Relaxed structures from a DFT study of Zn on Hf's site near the interface of amorphous HfO2 on amorphous InGaZnO4

They can include metastable forms and reference structures, such as a clean host or a free molecule. Learned potentials proposed many of the starting structures, and made any amorphous part.

A periodic cell (Ga20Hf39In20O160Zn21), relaxed in r2SCAN:
260
Lattice="11 0 0 0 11 0 0 0 26.3517" pbc="T T T"
O 5.293 0.007 0.208
O 6.046 8.35 0.153
In 1.713 9.327 0.217
O 4.401 5.697 0.469
O 3.433 8.282 0.645
Ga 0.915 4.327 0.706
In 9.434 2.167 0.8
Zn 5.253 1.94 0.867
O 10.397 5.596 0.898
O 0.215 7.967 1.11
O 7.63 9.78 1.516
Zn 6.971 7.474 1.645
O 7.202 5.419 1.693
In 4.861 9.587 1.73
In 1.891 1.049 1.882
In 9.703 9.562 1.853
O 0.746 10.289 1.867
O 0.883 2.897 2.024
O 1.867 5.399 1.951
Zn 7.278 0.6 2.056
O 3.72 2.129 2.133
In 3.646 6.618 2.218
O 6.639 2.43 2.262
Ga 9.015 5.508 2.251
O 8.794 7.455 2.302
Ga 0.66 6.77 2.458
O 9.252 0.879 2.591
O 9.255 3.655 2.623
Zn 6.136 4.184 2.807
O 5.349 7.782 2.797
O 3.234 10.453 2.773
Zn 2.949 3.743 2.855
O 1.986 7.835 3.129
O 5.855 10.871 3.347
O 4.5 4.87 3.447
O 10.474 5.935 3.644
Ga 1.657 9.632 3.552
Zn 4.242 0.952 3.679
Zn 8.138 2.47 3.796
In 0.12 3.849 3.79
O 10.284 9.316 3.927
O 1.243 0.62 4.08
O 7.676 5.999 4.529
In 9.123 7.615 4.521
In 10.2 0.393 4.571
O 2.016 3.99 4.57
In 5.789 7.191 4.758
Ga 6.836 10.387 4.806
O 3.675 6.81 4.941
O 6.783 3.255 5.01
O 7.286 8.662 4.976
O 8.172 0.682 5.198
O 10.217 2.631 5.19
O 3.749 1.726 5.368
O 2.091 9.448 5.414
In 3.658 4.793 5.539
Ga 7.268 4.801 5.866
Zn 5.438 2.157 6.047
In 2.028 0.629 6.081
Ga 2.997 8.009 6.109
O 5.97 0.085 6.297
O 5.643 5.591 6.31
O 9.917 7.526 6.476
O 10.971 10.751 6.485
O 4.757 8.46 6.707
Zn 0.387 8.811 6.763
Ga 10.638 3.058 6.937
Ga 7.74 0.975 7.059
O 0.074 4.774 7.421
O 8.335 4.89 7.378
O 1.817 7.444 7.385
Ga 4.878 10.139 7.452
O 1.002 1.929 7.609
O 3.282 4.498 7.573
Ga 9.757 6.101 7.58
O 6.465 2.239 7.69
Zn 5.553 6.949 7.723
O 3.143 10.728 7.703
O 9.192 2.167 7.752
O 8.458 10.591 8.047
Zn 1.745 5.619 8.077
In 10.395 0.396 8.434
O 7.191 7.271 8.684
O 0.59 9.542 8.832
In 7.796 3.461 8.913
O 5.746 10.412 9.025
Zn 2.02 2.274 9.17
Ga 4.196 4.528 9.257
O 4.503 6.438 9.256
O 10.25 6.677 9.325
In 7.552 9.196 9.251
Ga 2.374 10.001 9.25
Zn 5.494 1.384 9.431
O 3.929 2.671 9.554
O 6.095 4.473 9.999
O 3.634 8.902 10.001
O 2.386 5.395 10.104
Ga 10.889 8.337 10.066
O 2.146 0.465 10.291
O 7.167 1.958 10.277
O 10.082 0.928 10.407
Ga 3.142 7.137 10.536
O 9.018 3.965 10.579
In 6.322 6.593 10.55
O 9.265 9.039 10.6
Ga 9.625 5.69 10.774
O 1.335 2.752 10.955
O 1.381 7.904 11.072
O 6.479 8.777 11.088
Ga 4.904 9.835 11.11
O 5.051 0.662 11.3
In 8.3 0.645 11.365
Zn 0.635 0.613 11.561
In 3.383 1.832 11.582
Ga 1.698 4.41 11.636
O 8.175 6.43 11.614
Zn 6.75 3.336 11.695
O 10.993 5.213 11.907
O 4.535 6.745 11.875
O 3.486 3.917 12.14
In 9.859 3.227 12.444
In 8.569 8.442 12.548
O 0.282 9.96 12.577
O 4.213 9.415 12.792
O 7.923 2.165 12.891
Ga 4.455 5.227 12.886
Ga 1.048 8.332 12.963
O 8.081 10.501 13.038
O 6.177 4.522 13.137
O 10.779 1.558 13.206
O 2.652 1.021 13.351
O 2.003 6.704 13.449
O 10.381 7.487 13.356
Zn 5.502 8.242 13.48
O 1.174 3.92 13.598
Zn 7.749 5.78 13.698
O 7.202 7.612 13.832
O 9.382 4.6 13.983
Zn 10.269 10.721 13.969
Hf 0.215 5.728 14.127
Zn 3.27 10.321 14.174
Hf 1.426 2.129 14.478
Hf 7.425 0.978 14.636
O 4.247 5.522 14.714
O 1.839 8.864 14.755
O 5.653 2.263 15.077
Hf 2.974 7.142 15.272
O 4.701 8.215 15.32
Hf 5.657 4.241 15.403
O 8.971 10.892 15.41
O 0.667 0.319 15.547
O 8.429 2.361 15.735
O 7.333 5.204 15.663
O 6.09 10.844 15.734
O 1.637 5.668 15.83
O 2.876 2.62 15.867
O 0.088 2.797 15.941
O 10.189 6.027 15.907
O 3.354 10.729 16.088
Hf 9.18 4.278 16.193
Hf 4.522 1.273 16.539
Hf 10.002 1.166 16.603
Hf 1.303 9.741 16.739
Hf 5.81 9.054 16.771
O 7.501 8.091 16.923
O 10.794 8.277 17.138
O 2.393 7.864 17.152
O 5.372 4.274 17.338
Hf 0.586 6.421 17.446
Hf 1.761 3.358 17.499
O 10.88 4.351 17.649
O 5.07 7.427 17.926
O 10.451 10.616 17.871
O 8.299 4.649 17.951
O 5.838 1.475 18.061
Hf 6.728 6.123 18.149
Hf 9.027 8.783 18.14
O 9.327 2.014 18.324
O 3.471 2.279 18.291
O 2.235 10.249 18.397
O 5.07 9.944 18.518
O 2.101 5.166 18.561
O 7.951 10.43 18.599
O 1.031 1.979 18.666
Hf 3.527 8.522 19.029
Hf 5.207 3.231 19.174
O 8.085 7.21 19.188
Hf 9.823 3.833 19.313
O 10.585 6.135 19.319
Hf 9.6 0.467 19.677
Hf 2.573 0.851 19.704
O 5.803 5.306 19.686
O 1.654 7.806 19.72
Hf 6.266 0.246 19.76
O 9.954 8.857 19.994
O 6.844 2.55 20.163
O 4.564 1.272 20.44
Hf 1.371 5.783 20.387
O 8.624 4.851 20.516
O 0.445 0.178 20.625
O 0.443 4.026 20.709
O 4.224 7.588 20.675
O 3.018 9.978 20.697
O 9.638 2.261 20.8
O 4.114 3.841 20.795
Hf 9.241 6.775 20.901
O 8.04 0.191 20.975
Hf 0.752 9.136 21.061
O 2.278 1.937 21.412
O 5.915 9.835 21.364
Hf 4.665 5.704 21.574
Hf 7.59 3.564 21.721
O 0.145 7.033 21.771
Hf 0.377 2.225 21.871
O 7.869 7.845 21.893
O 2.533 5.934 22.005
O 6.514 5.213 22.241
Hf 4.204 9.102 22.289
Hf 4.124 2.41 22.401
Hf 7.737 9.823 22.461
O 2.056 8.69 22.599
O 9.972 9.569 22.58
O 6.162 2.562 22.858
O 8.952 5.596 22.866
O 5.083 7.329 23.049
O 4.802 0.302 23.25
O 4.148 4.309 23.238
O 8.683 2.865 23.3
O 0.501 0.794 23.441
O 0.369 3.39 23.504
Hf 7.254 6.677 23.544
Hf 1.529 6.963 23.47
O 6.196 0.141 23.728
O 8.411 0.056 24.122
O 3.054 1.992 24.083
O 7.194 8.671 24.176
Hf 9.71 4.395 24.354
O 3.932 9.185 24.416
Hf 10.338 10.382 24.377
Hf 7.24 2.018 24.521
O 0.092 6.008 24.605
O 2.955 6.338 24.728
O 5.882 5.826 24.877
O 0.57 8.623 24.882
Zn 3.902 0.124 25.042
Hf 1.197 2.011 24.985
Hf 4.028 4.405 25.227
O 8.484 6.268 25.281
Hf 4.577 7.464 25.291
O 5.538 2.993 25.604
O 8.243 3.546 25.647
Hf 7.237 9.97 25.802
O 10.679 0.792 25.917
O 10.767 3.34 25.941
Hf 10.141 7.245 25.884
O 9.249 9.191 25.925
O 2.299 3.649 25.982
O 2.272 0.399 26.141
Zn 6.96 4.919 26.207
O 7.71 1.022 26.341

A periodic cell (Ga20Hf39In20O160Zn21), relaxed in r2SCAN:
260
Lattice="11 0 0 0 11 0 0 0 26.3517" pbc="T T T"
O 7.959 1.063 0.024
In 1.751 9.386 0.136
O 6.041 8.439 0.154
O 4.383 5.757 0.461
Ga 0.888 4.33 0.695
O 3.441 8.323 0.654
O 5.621 0.133 0.765
Zn 5.215 2.06 0.948
In 9.547 2.17 0.912
O 10.403 5.61 0.882
O 0.238 7.991 1.08
Zn 7.022 7.569 1.626
O 7.723 9.763 1.566
O 7.197 5.466 1.71
In 4.818 9.568 1.839
In 9.767 9.572 1.843
O 0.786 10.309 1.829
In 1.925 1.056 1.886
O 0.772 2.845 1.976
O 1.864 5.363 1.963
Zn 7.218 0.569 2.052
O 3.696 2.168 2.197
Ga 9.019 5.522 2.24
In 3.653 6.624 2.225
O 6.659 2.434 2.34
O 8.83 7.464 2.312
Ga 0.67 6.777 2.424
O 9.25 3.679 2.643
O 9.22 0.886 2.671
O 5.383 7.765 2.803
O 3.219 10.476 2.842
Zn 2.974 3.793 2.886
Zn 6.21 4.215 2.886
O 1.999 7.828 3.118
O 4.534 4.888 3.467
O 5.867 10.846 3.473
O 10.497 5.947 3.63
Ga 1.621 9.623 3.566
Zn 4.273 0.955 3.722
Zn 8.153 2.442 3.826
In 0.128 3.857 3.788
O 10.384 9.308 3.92
O 1.236 0.636 4.09
O 7.704 5.992 4.533
In 9.169 7.612 4.52
In 10.209 0.395 4.603
O 2.021 4.01 4.577
In 5.825 7.191 4.765
O 3.702 6.827 4.949
Ga 6.871 10.374 4.896
O 6.798 3.267 5.031
O 7.337 8.646 5.017
O 10.223 2.653 5.2
O 8.199 0.675 5.266
O 3.762 1.747 5.4
O 2.091 9.446 5.425
In 3.675 4.809 5.553
Ga 7.295 4.809 5.885
In 2.041 0.633 6.083
Zn 5.454 2.165 6.074
Ga 3.022 8.023 6.12
O 5.668 5.604 6.32
O 6 0.094 6.374
O 9.948 7.529 6.478
O 10.983 10.752 6.504
O 4.779 8.475 6.723
Zn 0.415 8.814 6.776
Ga 10.651 3.071 6.946
Ga 7.755 0.992 7.109
O 0.095 4.784 7.432
O 8.358 4.904 7.395
O 1.847 7.452 7.401
Ga 4.885 10.143 7.495
O 1.017 1.937 7.607
O 3.299 4.507 7.578
Ga 9.78 6.111 7.59
O 6.479 2.269 7.715
Zn 5.57 6.959 7.732
O 3.148 10.728 7.71
O 9.212 2.182 7.775
Zn 1.763 5.628 8.089
O 8.47 10.61 8.1
In 10.417 0.407 8.448
O 7.208 7.272 8.695
O 0.599 9.544 8.844
In 7.813 3.481 8.93
O 5.747 10.415 9.075
Zn 2.031 2.282 9.169
Ga 4.209 4.535 9.265
O 4.521 6.442 9.264
O 10.264 6.69 9.333
In 7.568 9.193 9.272
Ga 2.38 10.001 9.257
Zn 5.511 1.403 9.45
O 3.941 2.679 9.556
O 6.105 4.475 10.018
O 3.646 8.904 9.995
O 2.403 5.401 10.109
Ga 10.901 8.346 10.083
O 2.159 0.471 10.29
O 7.19 1.963 10.281
O 10.107 0.936 10.417
Ga 3.157 7.144 10.542
O 9.044 3.975 10.579
In 6.333 6.593 10.561
O 9.276 9.04 10.617
Ga 9.639 5.702 10.78
O 1.346 2.761 10.949
O 1.397 7.906 11.08
O 6.489 8.77 11.101
Ga 4.925 9.852 11.094
O 5.068 0.682 11.321
In 8.323 0.647 11.363
Zn 0.657 0.604 11.57
In 3.39 1.84 11.581
Ga 1.705 4.417 11.638
O 8.185 6.43 11.624
Zn 6.749 3.323 11.708
O 0.006 5.226 11.91
O 4.544 6.746 11.885
O 3.491 3.919 12.146
In 9.869 3.228 12.438
In 8.573 8.439 12.559
O 0.278 9.946 12.569
O 4.221 9.417 12.769
O 7.928 2.163 12.891
Ga 4.461 5.226 12.89
Ga 1.051 8.321 12.967
O 8.078 10.499 13.03
O 6.182 4.52 13.144
O 10.769 1.549 13.194
O 2.632 1.006 13.324
O 2.008 6.682 13.45
O 10.384 7.48 13.368
Zn 5.501 8.24 13.465
O 1.165 3.907 13.588
Zn 7.756 5.781 13.706
O 7.2 7.612 13.841
O 9.383 4.595 13.98
Zn 10.257 10.714 13.951
Hf 0.217 5.716 14.13
Zn 3.275 10.311 14.148
Hf 1.418 2.113 14.463
Hf 7.418 0.968 14.625
O 4.252 5.508 14.72
O 1.84 8.848 14.737
O 5.644 2.252 15.062
Hf 2.979 7.123 15.268
O 4.695 8.213 15.304
Hf 5.666 4.23 15.396
O 8.964 10.884 15.395
O 0.659 0.314 15.519
O 8.418 2.355 15.727
O 7.338 5.197 15.667
O 6.084 10.829 15.72
O 2.869 2.611 15.843
O 1.636 5.643 15.834
O 0.076 2.797 15.921
O 10.188 6.011 15.911
O 3.344 10.727 16.049
Hf 9.18 4.265 16.192
Hf 4.506 1.26 16.514
Hf 9.996 1.158 16.585
Hf 1.283 9.725 16.702
Hf 5.825 9.033 16.758
O 7.499 8.036 16.922
O 2.385 7.846 17.13
O 10.787 8.253 17.127
O 5.376 4.273 17.331
Hf 1.747 3.35 17.47
Hf 0.584 6.405 17.451
O 10.864 4.33 17.655
O 10.45 10.594 17.825
O 5.068 7.394 17.888
O 5.823 1.462 18.038
O 8.289 4.613 17.958
Hf 6.73 6.106 18.14
Hf 9.021 8.748 18.133
O 9.305 1.974 18.311
O 3.451 2.287 18.268
O 2.229 10.252 18.332
O 5.079 9.907 18.504
O 1.002 1.95 18.611
O 2.093 5.138 18.556
O 7.929 10.392 18.552
Hf 3.519 8.486 18.984
Hf 5.197 3.221 19.147
O 8.096 7.177 19.199
Hf 9.794 3.779 19.305
O 10.56 6.117 19.319
Hf 9.634 0.411 19.649
Hf 6.285 0.232 19.732
Hf 2.519 0.831 19.671
O 5.818 5.292 19.693
O 1.629 7.756 19.661
O 9.95 8.932 19.971
O 6.806 2.487 20.166
O 4.523 1.238 20.363
Hf 1.365 5.755 20.376
O 0.483 0.161 20.599
O 8.6 4.766 20.55
O 4.221 7.569 20.628
O 2.952 9.904 20.592
O 0.398 4.025 20.706
O 9.648 2.202 20.78
O 4.143 3.822 20.786
O 8.067 0.157 20.919
Hf 9.237 6.675 20.914
Hf 0.778 9.108 21.012
O 2.237 2.001 21.348
O 5.949 9.889 21.41
Hf 4.663 5.713 21.579
Hf 7.524 3.496 21.75
O 0.142 7.019 21.744
Hf 0.357 2.232 21.87
O 7.873 7.804 21.861
O 2.53 5.91 21.993
Hf 4.154 9.176 22.241
Hf 4.108 2.33 22.311
O 6.497 5.167 22.296
Hf 7.843 9.757 22.385
O 2.048 8.671 22.572
O 9.995 9.555 22.569
O 4.038 0.228 22.686
O 6.131 2.377 22.876
O 8.947 5.636 22.873
O 5.065 7.349 23.035
O 4.152 4.284 23.235
O 8.658 2.881 23.305
O 0.529 0.805 23.439
Hf 1.518 6.957 23.45
O 0.374 3.39 23.511
Hf 7.226 6.714 23.551
O 8.361 0.076 24.017
O 7.125 8.764 24.111
O 3.17 2.072 24.174
Hf 9.674 4.401 24.349
O 3.934 9.264 24.414
Hf 10.303 10.413 24.366
Zn 3.884 0.238 24.633
O 0.084 6.017 24.594
Hf 7.196 2.041 24.653
O 2.957 6.385 24.717
O 5.9 0.394 24.81
O 0.575 8.648 24.845
O 5.862 5.887 24.891
Hf 1.199 2.016 24.987
Hf 4.006 4.444 25.208
O 8.461 6.37 25.271
Hf 4.582 7.52 25.294
O 8.212 3.641 25.638
O 5.558 3.14 25.734
Hf 7.21 10.067 25.795
O 10.819 0.757 25.93
O 10.743 3.319 25.923
Hf 10.148 7.285 25.852
O 9.259 9.236 25.87
O 2.277 3.679 25.972
O 2.436 0.415 26.101
Zn 6.882 4.933 26.244

A periodic cell (Ga20Hf39In20O160Zn21, charge +3, net moment 1 μB), relaxed in r2SCAN:
260
Lattice="11 0 0 0 11 0 0 0 26.3517" pbc="T T T"
O 7.928 1.023 0.083
In 1.726 9.399 0.142
O 6.021 8.425 0.194
O 4.337 5.798 0.515
O 5.529 0.163 0.664
Ga 0.965 4.357 0.672
O 3.409 8.316 0.683
Zn 5.199 2.118 0.947
In 9.538 2.208 0.884
O 10.447 5.642 0.914
O 0.21 8.041 1.067
O 7.686 9.8 1.608
O 7.192 5.447 1.74
Zn 6.996 7.525 1.654
In 4.804 9.579 1.805
In 9.773 9.621 1.846
O 0.794 10.341 1.843
In 1.936 1.08 1.89
O 1.962 5.467 1.867
Zn 7.226 0.626 2.001
O 0.902 2.945 2.019
O 3.721 2.173 2.205
O 6.715 2.458 2.286
Ga 9.033 5.534 2.257
O 8.813 7.493 2.284
Ga 0.658 6.786 2.361
In 3.632 6.699 2.507
O 9.242 0.881 2.64
O 9.277 3.681 2.633
O 5.404 7.816 2.848
Zn 2.946 3.793 2.87
O 3.239 10.476 2.859
Zn 6.233 4.201 2.971
O 1.923 7.854 3.162
O 5.911 10.931 3.387
O 4.529 4.864 3.465
O 10.493 5.972 3.605
Ga 1.602 9.66 3.578
Zn 4.263 0.968 3.728
In 0.131 3.886 3.81
Zn 8.208 2.461 3.855
O 10.379 9.338 3.915
O 1.245 0.663 4.094
In 9.199 7.64 4.526
In 10.218 0.41 4.61
O 2.024 4.111 4.563
O 7.72 6.037 4.551
In 5.876 7.267 4.832
Ga 6.888 10.43 4.84
O 3.729 6.848 4.882
O 6.786 3.317 4.986
O 7.38 8.717 4.989
O 8.196 0.735 5.239
O 10.208 2.669 5.195
O 3.76 1.784 5.39
O 2.107 9.473 5.425
In 3.699 4.812 5.559
Ga 7.301 4.841 5.889
In 2.048 0.646 6.092
Zn 5.455 2.186 6.064
Ga 3.021 8.026 6.078
O 5.991 0.098 6.33
O 5.668 5.634 6.314
O 9.95 7.533 6.489
O 10.984 10.75 6.499
O 4.792 8.46 6.698
Zn 0.426 8.807 6.784
Ga 10.642 3.072 6.952
Ga 7.758 0.992 7.098
O 0.097 4.782 7.429
O 8.362 4.889 7.395
O 1.869 7.431 7.36
Ga 4.892 10.139 7.46
O 1.014 1.939 7.598
O 3.332 4.516 7.588
Ga 9.782 6.108 7.594
O 6.468 2.256 7.711
O 3.166 10.735 7.707
O 9.201 2.176 7.773
Zn 5.542 6.947 7.766
Zn 1.769 5.616 8.077
O 8.46 10.599 8.072
In 10.412 0.392 8.439
O 7.209 7.25 8.682
O 0.603 9.523 8.829
In 7.813 3.471 8.936
O 5.739 10.416 9.068
Zn 2.019 2.268 9.169
In 7.617 9.159 9.25
Ga 2.373 10.004 9.241
Ga 4.207 4.523 9.296
O 4.535 6.435 9.319
O 10.263 6.675 9.341
Zn 5.51 1.423 9.417
O 3.949 2.649 9.558
O 6.107 4.46 10.023
O 3.631 8.891 9.977
O 2.401 5.401 10.105
Ga 10.911 8.329 10.081
O 2.158 0.459 10.292
O 7.159 1.936 10.287
O 10.11 0.936 10.399
O 8.993 3.966 10.616
In 6.359 6.573 10.569
Ga 3.148 7.136 10.553
O 9.29 9.037 10.608
Ga 9.633 5.689 10.79
O 1.375 2.761 10.948
Ga 4.974 9.832 10.932
O 1.403 7.902 11.092
O 6.496 8.745 11.07
O 5.064 0.655 11.317
In 8.343 0.65 11.372
Zn 0.648 0.576 11.565
In 3.369 1.852 11.585
Ga 1.707 4.421 11.645
O 8.197 6.446 11.637
Zn 6.791 3.356 11.72
O 10.996 5.204 11.915
O 4.547 6.823 11.945
O 3.521 3.952 12.106
In 9.869 3.229 12.47
In 8.62 8.45 12.574
O 0.241 9.922 12.564
O 4.369 9.61 12.738
O 7.935 2.166 12.888
Ga 4.471 5.248 12.9
Ga 1.035 8.307 12.976
O 8.07 10.495 13.025
O 6.199 4.556 13.148
O 10.781 1.537 13.179
O 2.646 0.991 13.321
O 10.387 7.46 13.392
Zn 5.529 8.265 13.378
O 2.007 6.67 13.458
O 1.184 3.898 13.581
Zn 7.767 5.808 13.738
O 7.209 7.644 13.84
O 9.379 4.594 14.003
Zn 10.271 10.717 13.969
Hf 0.218 5.695 14.15
Zn 3.26 10.303 14.162
Hf 1.423 2.104 14.461
Hf 7.428 0.964 14.628
O 4.25 5.49 14.731
O 1.873 8.858 14.702
O 5.658 2.249 15.049
O 4.7 8.226 15.185
Hf 2.986 7.096 15.261
Hf 5.679 4.223 15.393
O 8.974 10.884 15.402
O 0.667 0.302 15.524
O 8.428 2.353 15.736
O 7.337 5.217 15.699
O 6.093 10.822 15.711
O 2.876 2.599 15.827
O 1.635 5.626 15.842
O 0.089 2.79 15.917
O 10.19 6.002 15.929
O 3.369 10.701 16.065
Hf 9.176 4.259 16.211
Hf 4.514 1.258 16.498
Hf 10.006 1.155 16.599
Hf 5.809 9.022 16.707
Hf 1.275 9.705 16.699
O 7.485 8.04 16.922
O 2.386 7.841 17.106
O 10.789 8.24 17.138
O 5.378 4.268 17.328
Hf 1.747 3.335 17.456
Hf 0.586 6.387 17.462
O 10.857 4.311 17.665
O 5.034 7.377 17.815
O 10.438 10.578 17.843
O 5.838 1.456 18.021
O 8.282 4.611 17.986
Hf 6.732 6.094 18.117
Hf 9.015 8.741 18.129
O 3.456 2.269 18.241
O 9.309 1.977 18.324
O 2.218 10.209 18.335
O 5.088 9.881 18.488
O 1.014 1.912 18.584
O 2.089 5.118 18.557
O 7.936 10.388 18.565
Hf 3.52 8.469 18.957
Hf 5.192 3.208 19.126
O 8.084 7.167 19.195
Hf 9.784 3.79 19.325
O 10.558 6.075 19.345
Hf 2.525 0.817 19.63
O 1.638 7.715 19.64
Hf 6.263 0.23 19.697
Hf 9.6 0.413 19.651
O 5.823 5.291 19.694
O 9.941 8.847 19.994
O 6.796 2.482 20.169
O 4.52 1.247 20.329
Hf 1.363 5.71 20.38
O 0.445 0.135 20.6
O 8.611 4.777 20.606
O 4.238 7.563 20.625
O 2.94 9.874 20.587
O 0.42 3.971 20.707
O 9.617 2.195 20.801
O 4.114 3.82 20.753
O 8.025 0.129 20.927
Hf 9.228 6.713 20.914
Hf 0.802 9.078 20.958
O 2.239 1.931 21.337
O 5.871 9.915 21.447
Hf 4.671 5.69 21.541
Hf 7.517 3.476 21.742
O 0.146 7.007 21.755
Hf 0.354 2.178 21.85
O 7.806 7.79 21.887
O 2.537 5.918 21.997
Hf 4.117 9.108 22.226
Hf 4.101 2.307 22.261
O 6.482 5.141 22.341
Hf 7.809 9.757 22.405
O 2.018 8.671 22.57
O 9.889 9.55 22.608
O 4.191 0.199 22.699
O 6.133 2.341 22.91
O 8.938 5.674 22.935
O 5.049 7.308 23.067
O 4.133 4.25 23.183
O 8.642 2.881 23.316
O 0.504 0.775 23.445
Hf 1.504 6.949 23.44
O 0.36 3.361 23.495
Hf 7.197 6.7 23.564
O 8.278 0.089 24.06
O 3.117 1.981 24.07
O 7.081 8.748 24.145
Hf 9.719 4.373 24.321
O 3.865 9.243 24.415
Hf 10.281 10.409 24.371
O 0.073 6.022 24.607
Zn 3.861 0.214 24.718
Hf 7.212 2.038 24.652
O 2.949 6.349 24.749
O 0.536 8.667 24.846
O 5.851 0.362 24.913
Hf 1.199 1.999 24.982
O 5.776 5.855 25.025
Hf 4.029 4.411 25.101
O 8.401 6.367 25.343
Hf 4.513 7.564 25.298
O 5.575 3.136 25.705
O 8.276 3.573 25.671
Hf 7.223 10.011 25.811
O 10.749 0.791 25.924
O 10.798 3.355 25.941
O 2.335 3.655 25.939
Hf 10.122 7.282 25.862
O 9.228 9.243 25.904
O 2.385 0.439 26.126
Zn 7.014 4.927 26.243
